Calculated properties

At the RPBE on r²SCAN geometries level, an additional sodium atom in the amorphous Ru70Ta30 matrix (relaxed from the largest voids, site-averaged) (remark: the same calculation in r2SCAN missed its lab check; a learned potential made the glass; some hops end in hardly any well; a lower path may be missing; single hops understate the barrier to diffusion) shows a barrier of the easiest single hop of 1.66 eV.

At the r2SCAN level, the 36 Ga atoms in non-crystalline In–Ga–Zn oxide with [In]:[Ga]:[Zn] = 2:3:1 (undefected host, quenched structure no. 5) (remark: not checked against measurements; a learned potential made the glass) shows a standard deviation over atoms of the initial-state Ga 1s shift of 0.23 eV, a lowest initial-state Ga 1s binding-energy shift (relative to their mean) of -0.62 eV and a highest initial-state Ga 1s binding-energy shift (relative to their mean) of 0.49 eV.

According to r2SCAN, an In atom (with a share of the trapped electrons; neighbours O at 2.11, 2.21, 2.23 and 2.24 Å; nearest metal In at 2.81 Å; 2.28 Å from the defect) at an O vacancy holding one H (charge -1; as H on metal; the missing O was bonded to 4 In; nearest metals In at 2.0 Å, In at 2.3 Å, In at 2.3 Å, In at 2.3 Å and In at 3.6 Å) in non-crystalline In-Ga oxide of metal composition In:Ga = 3:1 (remark: such values missed their lab check, which had only other elements; a learned potential made the glass; it may ionize in a larger cell; metals trap two of the electrons, and in HSE06 such forms are almost never as stable as charge +1; the sign means little, as η is near 1) has a quadrupole coupling C_Q of ¹¹⁵In of -304 MHz and a field-gradient asymmetry η of 0.91.

At the harmonic transition-state theory on rev-vdW-DF2 level, the reaction Ir(C2H4)2(acac)* → Ir(CH3C(O)CC(CH3)O)(C2H4)2* + H* on Ir(211) precovered with 2.2 Si per nm² (1.82 nm² cell, acac: acetylacetonate) (remark: this method missed its lab check on clean surfaces' barriers; may be too fast, as any rise to the separated fragments isn't counted) shows a log10 of the reaction probability per collision from the gas (300 °C) of 0.0.

At the r²SCAN molecular dynamics level, one impact of a neutral 25 eV Xe atom on bare Mo(110) slab (arriving at 90° to the surface plane, directed at a point 0.1 Å from the highest molybdenum atom, line of approach 0.10 Å from top Mo and 1.47 Å from Mo 2.1 Å down from the top, target at 0 K, as the force on the impinging particle reaches its maximum) (remark: the total energy wasn't well conserved; one trajectory, not a mean) shows a kinetic energy of the projectile of 6.39 eV.

According to r2SCAN, an In atom (neighbours O at 2.07, 2.16, 2.23 and 2.24 Å; nearest metal In at 3.17 Å; 1.92 Å from the defect) with the most spin in its sphere at an O vacancy holding one H (charge 0; as H on metal; the missing O was bonded to 2 In and 1 Zn; nearest metals In at 1.9 Å, In at 2.1 Å, Zn at 2.1 Å, Ga at 3.3 Å and Zn at 3.4 Å) in a-InGaZnO4 model prepared by cooling at 3 K/ps (remark: a learned potential made the glass; it may ionize in a larger cell; this form is never the stable one in HSE06) has a net s spin on the atom (in its PAW sphere) of 0.109 electrons, a net p spin on the atom (in its PAW sphere) of 0.048 electrons and a net d spin on the atom (in its PAW sphere) of 0.003 electrons.

According to r2SCAN, an In atom (bonded to 6 O; 2.04 Å from the defect) at an O vacancy (charge +2; the missing O was bonded to 1 In, 2 Ga and 1 Zn; nearest metals In at 2.0 Å, Ga at 2.3 Å, Zn at 2.4 Å, Ga at 2.4 Å and In at 2.7 Å) in non-crystalline In–Ga–Zn oxide with [In]:[Ga]:[Zn] = 1:3:2 (remark: such values missed their lab check, which had only other elements; a learned potential made the glass; includes a lasting rearrangement of the glass) has a quadrupole coupling C_Q of ¹¹⁵In of 252 MHz and a field-gradient asymmetry η of 0.65.

At the HISS level, a Ca-on-Ga substitution adjacent to a Be-on-Ga substitution in GaN (gallium nitride) (total spin moment of 0 μB in the 0 charge state and 1 μB in the -1 charge state) (remark: the carrier changes its orbital on the way; one vibration describes it poorly; from an extrapolated curve; such barriers missed their lab check, and real ones can be far lower) shows a classical capture barrier from the configuration-coordinate curves (electron capture at charge 0) of 0.15 eV, a Marcus capture barrier (electron capture at charge 0) of 0.00 eV and a Marcus capture barrier (hole capture at charge -1) of 0.34 eV.

At the HSE06 level, interstitial O near the interface of Al2O3 on Al0.25Ga0.75N(0001) (4.8 Å into the Al0.25Ga0.75N from interface 1, the Ga face, (0001), of Al0.25Ga0.75N against Al2O3, bonded to 2 Al + 2 Ga at charge +2, bonded to 3 Al at charge -2, Fermi level at the VBM of Al0.25Ga0.75N, against O2 molecules) (remark: one site in one model; includes a wider rearrangement of the stack; the defect moves or rebonds away from this site; not checked against measurements) shows a formation energy (charge +2) of -1.50 eV, a formation energy (charge +1) of -0.07 eV, a formation energy (charge 0) of 0.89 eV, a formation energy (charge -1) of 4.56 eV and a formation energy (charge -2) of 7.14 eV.

At the HISS level, a Si monovacancy adjacent to a P-on-Si substitution in quartz (silica) (space group P3221, trigonal) (net spin moment: 1 μB for charge 0, 0 μB for charge -1, metastable defect configuration for charge 0) (remark: such values missed their lab check) shows a vertical emission energy if radiative (electron capture at charge 0) of 4.35 eV, a vertical photoionization energy (electron release from charge -1) of 7.86 eV, a vertical emission energy if radiative (hole capture at charge -1) of 1.12 eV and a vertical photoionization energy (hole release from charge 0) of 4.63 eV.

According to LAK on r²SCAN geometries, an H atom (neighbours Zn at 1.60 Å (which has 3 O), Zn at 1.92 Å (3 O); nearest O at 2.51 and 2.68 Å) at an O vacancy with one H 2.2 Å away (charge -1; as H on metal; the missing O was bonded to 1 Ga and 3 Zn; the metals nearest to the vacant site are Ga at 1.5 Å, Zn at 1.7 Å, Zn at 1.8 Å, Zn at 2.0 Å and Ga at 3.3 Å) in amorphous Ga-Zn oxide (Ga:Zn = 1:1) (remark: such values missed their lab check, which had only other elements; a learned potential made the glass; metals trap two of the electrons) has a quadrupole coupling C_Q of ²H of 0.051 MHz and a field-gradient asymmetry η of 0.49.

At the r²SCAN+rVV10 level, one H2 molecule in a-MgAl2O4 (site of lowest insertion energy in one supercell, nearest atom of the unperturbed glass 2.37 Å from its center, tightest contact H–O 2.31 Å, thermal motion neglected) (remark: a learned potential made the glass) shows a harmonic wavenumber of the guest with the glass held still (highest mode) of 4320 cm-1, a harmonic wavenumber of the guest with the glass held still (2nd highest mode) of 690 cm-1, a harmonic wavenumber of the guest with the glass held still (3rd highest mode) of 640 cm-1, a harmonic wavenumber of the guest with the glass held still (4th highest mode) of 510 cm-1, a harmonic wavenumber of the guest with the glass held still (5th highest mode) of 410 cm-1 and a harmonic wavenumber of the guest with the glass held still (6th highest mode) of 360 cm-1.

At the r2SCAN level, an ordered alloy formed by replacing 1 out of every 16 Cu atoms with Pb in Cu (copper) (space group Fm-3m, cubic) (charge-neutral Cu15Pb supercell (Im-3m) under uniaxial tensile stress along [110]) shows a transverse strain (along [001], at 10% tensile strain) of -11.1 %.

At the r2SCAN level, a Sr-on-Zr substitution adjacent to a C-on-O substitution in monoclinic zirconium dioxide (space group P21/c, monoclinic) (q = +2, 3-coordinate O site, point group C1) (remark: the structure may be metastable in r2SCAN) shows a mean distance from C to 2 O neighbours (for the defect's C) of 1.310 Å and a net spin moment of 0 μB.

According to RPBE//r²SCAN+rVV10, the reaction Sn(NMe2)4 → Sn(NMe2)3* + NMe2* (dissociative adsorption) on clean ZnO(10-10) surface (wurtzite, B4) (surface supercell of 1.34 nm²) (remark: not checked against measurements; charge probably enters the slab's conduction band, so it's sensitive to the k-mesh and method) has a reaction energy (from the separated reactants to the product) of 0.09 eV.

At the r2SCAN level, an O atom (bonded to 2 In and 2 Zn; 3.79 Å from the defect) at an O vacancy holding two H (charge +2; as one H on metal and a hydroxyl; the missing O was bonded to 3 In and 1 Zn; nearest metals In at 2.0 Å, Zn at 2.3 Å, In at 2.4 Å, In at 2.8 Å and Zn at 2.8 Å) in non-crystalline In–Ga–Zn oxide with [In]:[Ga]:[Zn] = 2:1:3 (remark: not checked against measurements; a learned potential made the glass; without the cell's charged background, about 0.2 eV higher per unit of positive charge; with the core hole its sign may differ) shows an initial-state O 1s binding-energy shift (relative to its element's mean in the defect-free film) of -0.24 eV and an initial-state O 1s binding-energy shift (relative to the same atom without the defect) of 0.07 eV.

According to rev-vdW-DF2//r²SCAN+rVV10, the etch step (*O)(*Si)(*SiF)SiF + F(g) → (*O)(*Si)SiF2 + *SiF• (F• breaking the Si-Si dimer bond; O inserted in one of its back bonds) on Si(100)-(2×1), with one F on each dimer atom (1.18 nm² cell) (remark: not checked against measurements) has a reaction energy (from the separated reactants to the product) of -4.42 eV.

At the HISS level, an O vacancy near the interface of HfO2 on Ge(001) (1.2 Å into the amorphous HfO2 from interface 1, the upper (001) face of Ge against HfO2, at a site bonded to 1 Ge + 1 Hf) (remark: one site in one model; one charge is only metastable; includes a wider rearrangement of the stack; the defect moves or rebonds away from this site; not converged with the cell's size; a lower structure may be missing; the same calculation in HSE06 missed its lab check) shows a transition level above valence band of Ge (+2/+1) of 3.37 eV and a transition level above valence band of Ge (+2/0) of 1.96 eV.

According to r²SCAN with HSE06 band edges, a Ca-on-Ti substitution in tetragonal BTO (space group P4mm, tetragonal) (each chemical potential set to the energy per atom of the pure element) (remark: the perfect host is probably unstable at 0 K; not checked against measurements) has a formation energy with Fermi level in mid gap of 3.63 eV and a most stable charge with Fermi level in mid gap of -2 e.

At the HSE06-D3(BJ)//r²SCAN+rVV10 with a CCSD(T) cluster correction level, the reaction B(C2H5)2* → BH(C2H5)* + C2H4(g) (β-hydride elimination; the group's β H atom goes to the B atom that bore the alkyl) at the two atoms of one dimer (Ge-B(C2H5)2 and Ge-H) on otherwise H-covered Si(001)-2×1, with its top layer of Ge (simulation cell of area 2.36 nm²) (remark: not checked against measurements) shows a reaction energy (to the separated products) of 1.60 eV.

At the HSE06 level, a Zn-on-In substitution adjacent to a N-on-O substitution in bixbyite indium(III) oxide (lowest-energy configuration for each charge state) (remark: the supercell may bias an open shell's anisotropy; not checked against measurements) shows a lowest principal value of the elastic dipole (positive if it expands the crystal) (charge +3, Fermi level at the valence band top) of 7.9 eV, a middle principal value of the elastic dipole (positive if it expands the crystal) (charge +3, Fermi level at the valence band top) of 11.0 eV and a highest principal value of the elastic dipole (positive if it expands the crystal) (charge +3, Fermi level at the valence band top) of 17.2 eV.

According to ωB97M-V/C-PCM//B3LYP-D4, OH⁻-mediated Si–Ge bond breaking with N(CH3)4⁺ participation in the SiGe model compound Si(GeH3)2(OH)-GeH3 in water (3 additional explicit water molecules, 1 M preassociated etchant, associative pathway) (remark: this method missed its lab check; ωB97M-V's barriers for Ge and SiGe are far above those from measured etch rates) has a Gibbs energy barrier at 25 °C (largest rise from the reactants or any minimum reached first) of 44.5 kJ/mol and a log10 of the Eyring rate per bond in s⁻¹ (25 °C, 1 mol/L of preassociated etchant) of 5.0.

According to r2SCAN, the 90 O atoms in amorphous In-Zn oxide (In:Zn = 1:1) (defect-free, quenched sample 5) (remark: not checked against measurements; a learned potential made the glass) has a mean initial-state O 1s binding-energy shift (of the 11 bonded to 1 In and 3 Zn, relative to the mean of all) of -0.01 eV and a mean initial-state O 1s binding-energy shift (of the 3 bonded to 4 Zn, relative to the mean of all) of -0.11 eV.

At the LDA on PBEsol geometries level, randomly distributed substitutional Ti on Al sites in RhAl (rhodium aluminide) (space group Pm-3m, cubic) (2.8 defects per 100 lattice sites, i.e. 6% of the Al sublattice) shows a density of states at the Fermi level of 0.30 states/(eV atom).

According to r2SCAN, a Ga atom (bonded to 4 O; 2.70 Å from the defect) at an O vacancy holding two H (charge 0; as two H on metals; the missing O was bonded to 2 In and 1 Ga; nearest metals Ga at 1.7 Å, In at 2.2 Å, In at 2.2 Å, In at 3.6 Å and Ga at 3.7 Å) in non-crystalline In-Ga oxide of metal composition In:Ga = 1:1 (remark: not checked against measurements; a learned potential made the glass; with the core hole its sign may differ) has an initial-state Ga 1s binding-energy shift (relative to its element's mean in the defect-free film) of 0.17 eV and an initial-state Ga 1s binding-energy shift (relative to the same atom without the defect) of -0.01 eV.

At the HSE06-D3(BJ)//r²SCAN+rVV10 level, the ligand transfer F* + TiCl4 → Cl* + TiFCl3, which hands Cl to a top Al atom (originally bonded to 5 F; already with 1 Cl in place of as many F) on α-AlF3(01-12) at the pentacoordinated surface site (cell area 1.92 nm²) (remark: r2SCAN+rVV10 missed its lab check on barriers; no saddle was found; other bonds change too; the barrier may be largely the molecule's release from another site; the ligand ends on another atom) shows an activation barrier (from the adsorbed state) of 1.63 eV.

At the binary-encounter-Bethe (BEB) theory on G0W0 levels//ωB97X-D3(BJ) level, gaseous NbF5(PMe3) (name: pentafluoro(trimethylphosphine)niobium) (remark: not checked against measurements) shows a total electron-impact ionization cross section at 100 eV of 21.9 Å², a total electron-impact ionization cross section at 200 eV of 18.7 Å², a total electron-impact ionization cross section at 500 eV of 11.7 Å² and a total electron-impact ionization cross section at 1000 eV of 7.27 Å².

At the r2SCAN level, Si on Y's site next to interstitial O in cubic Y2O3 (space group Ia-3) (in its lowest form at each charge) (remark: not checked against measurements) shows a transition level above valence band (+1/-1) of 0.98 eV, a pressure coefficient of the transition level's height above the valence band (+1/-1) of 22 meV/GPa and a pressure coefficient of the transition level's depth below the conduction band (+1/-1) of 5 meV/GPa.

At the r²SCAN on HSE06 geometries level, an In-on-Hf substitution adjacent to an Al-on-Hf substitution in monoclinic hafnia (charge -1, spin 1/2, about C1 symmetry, nucleus: O with 3 Hf at 2.10 to 2.14 Å and 1 O at 2.15 Å, 2.15 Å from the atom with the most spin) (remark: this charge is never the stable one; in a test radical the isotropic part was over 25% off the all-electron value) shows an isotropic ¹⁷O hyperfine coupling a of -86.0 MHz and an axial ¹⁷O hyperfine coupling b (A∥ = a + 2b) of -62.1 MHz.

At the r²SCAN with a full core hole level, the O atom (of those within 4 Å) whose 1s level changes most at an O vacancy (charge 0) in non-crystalline In–Ga–Zn oxide with [In]:[Ga]:[Zn] = 5:1:6 (remark: such values missed their lab check; a learned potential made the glass; some sites may ionize in a larger cell; some sites include a lasting rearrangement of the glass) shows a scatter (1σ) of the shift of the centroid of the O K-edge absorption (over 26 sites) of 0.21 eV, a shift of the centroid of the O K-edge absorption (relative to the same atom without the defect, mean over the 3 sites where it's bonded to 1 Ga and 3 Zn) of 0.11 eV, a shift of the centroid of the O K-edge absorption (relative to the same atom without the defect, mean over the 3 sites where it's bonded to 2 In, 1 Ga and 1 Zn) of -0.19 eV and a shift of the centroid of the O K-edge absorption (relative to the same atom without the defect, mean over the 5 sites where it's bonded to 1 In and 3 Zn) of -0.01 eV.

According to TASK, interstitial O near the interface of SiO2 on the polar faces of 4H-SiC (0.7 Å into the amorphous SiO2 from interface 1, the Si face, (0001), of 4H-SiC against SiO2, bonded to 1 C + 1 Si at charge +2, bonded to 1 Si at charge -2) (remark: one site in one model; one charge is only metastable; the same calculation in HSE06 missed its lab check) has a transition level above valence band of 4H-SiC (0/-1) of 3.23 eV, a transition level above valence band of 4H-SiC (0/-2) of 3.12 eV and a transition level above valence band of 4H-SiC (-1/-2) of 3.01 eV.

At the rev-vdW-DF2 level, a 4-layer stack of GaSe in AbbA BaaB AbbA BaaB stacking (sites lettered from the bottom, anions in capitals) (remark: not checked against measurements) shows a mean electrostatic potential at layer 2's atoms minus layer 1's (from the bottom) of 12.0 mV, a mean electrostatic potential at layer 3's atoms minus layer 2's (from the bottom) of 0.0 mV and a mean electrostatic potential at layer 4's atoms minus layer 3's (from the bottom) of -12.0 mV.